Simulation summary

rhombohedral ordered Mg₀.₅Cd₀.₅O in R3m, no. 160, at a pressure of 8 GPa; SOGGA (remark: doubtful); static permittivity 8.2
tetragonal InGa₂AlSb₄ in I-4, no. 82, uniaxial strain ∥ [110]: +2%; DFT (r2SCAN); volume 30.8 Å³ per atom
monoclinic GaAlB₂N₄ in Pm, no. 6; PET-OMat-S (machine-learned potential) (remark: without LO-TO splitting); top optical phonon 997 cm⁻¹
Hf3TiCN3 in Pm-3m; DFT (PBEsol); lowest optical phonon at the zone centre (negative if imaginary) 151.0 cm⁻¹
tetragonal Hf₄CN₂ in I-4m2, no. 119; hybrid DFT (HSE06); density of states within about 0.2 eV of the Fermi level 0.467 states/eV per atom
orthorhombic K₂PdS₂ in Cmc2₁, no. 36; hybrid DFT (HSE06); hole mass (harmonic mean over directions) 1.460 m_e; shear modulus (Hill average) 14.54 GPa; Young's modulus (Hill average) 38.38 GPa; highest zone-centre vibration of the computed cell 335.8 cm⁻¹; Poisson's ratio (Hill average) 0.320; longitudinal speed of sound in a polycrystal 4.085 km/s
rhombohedral ordered In₁.₅Al₀.₅O₃ in R3, no. 146; DFT (r2SCAN); volume 11.5 Å³ per atom
InGa3AsSb3 in P3m1; DFT (LDA); energy of formation -0.11 eV per atom
tetragonal ScTiIrGa in P4mm, no. 99; DFT (r2SCAN); volume 16.5 Å³ per atom
Zr2InAl in P4/mmm; PET-OMAD-S (machine-learned potential); elastic constant C44 81.55 GPa; Poisson's ratio (Hill average) 0.273; longitudinal speed of sound in a polycrystal 5.130 km/s; transverse speed of sound in a polycrystal 2.868 km/s; elastic Debye temperature 350.3 K
tetragonal zinc aluminum selenide in I-42m, no. 121, +1% (110) biaxial strain; hybrid DFT (HSE06); lattice constant a 5.471 Å; lattice constant c 11.50 Å; density 4.200 g/cm³; mean distance to the nearest neighbour 2.424 Å; shortest distance from Zn to its first shell of neighbours 2.479 Å; longest distance from Zn to its first shell of neighbours 2.481 Å [measured: unstrained ZnAl2Se4 (I-4): density = 4.37 g/cm³ (direct experimental density, not x-ray)]
tetragonal Ti₂RuZn in P4/mmm, no. 123; PET-OMAD-S (machine-learned potential); volume 14.6 Å³ per atom